Computed values

Task: estimate the PBE0-D3(BJ)//ωB97X-D3(BJ) (ωB97X-V for some structures) result for a ligand-exchange intermediate for MoI4(g) + BH3(g) → MoHI3(g) + BH2I(g) (triplet, both the breaking and the forming bonds present) (remark: not checked against measurements).
Answer: enthalpy at 298 K relative to the separated reactants -95.0 kJ/mol

Task: estimate the ωB97M-V//ωB97X-D3(BJ) result for the product complex of the gas-phase ligand exchange InCp + Al(CH3)3 → In(CH3) + Al(CH3)2Cp (singlet) (remark: not checked against measurements).
Answer: enthalpy at 298 K relative to the separated reactants 55.6 kJ/mol

Q: What does r2SCAN-D4//ωB97X-D3(BJ) give for the reactant complex of the gas-phase addition WOCl4 + N2H4 → W(NH2NH)(OH)Cl4 (singlet) (remark: not checked against measurements)?
A: The enthalpy at 298 K relative to the separated reactants is -84.2 kJ/mol.

Task: estimate the ωB97M-V//ωB97X-D3(BJ) result for the reactant complex of the gas-phase reaction Zr(N(CH3)2)4 + Si(NH2)4 → Zr(NHSi(NH2)3)(N(CH3)2)3 + HN(CH3)2 (singlet; second reactant: a molecular model of an amino group; surface modeled: silicon nitride) (remark: not checked against measurements).
Answer: enthalpy at 298 K relative to the separated reactants -73.3 kJ/mol